{"formula": "AlCo3", "sg": "Pm-3m", "xc": "r2SCAN", "local magnetic moment on Co [μB]": 1.61, "local magnetic moment on Al [μB]": -0.06}
{"formula": "TlMnInF6", "sg": "P-31c", "xc": "r2SCAN+U", "local magnetic moment on Mn [μB]": 4.28}
{"formula": "Fe2Pd3", "sg": "Cmcm", "xc": "r2SCAN", "local magnetic moment on Fe [μB]": 3.42}
{"formula": "Fe2WV3", "sg": "P4/mmm", "xc": "r2SCAN", "local magnetic moment on W [μB]": 0.28, "local magnetic moment on Fe [μB]": 2.50}